First-principles data

1. monoclinic Cs2Hg2PdCl8 [C2/m]: r²SCAN+rVV10 occupation n_3p per Cl atom 5.5, normalized first moment of the occupied Cl 3p projected density of states about the VBM -2.30 eV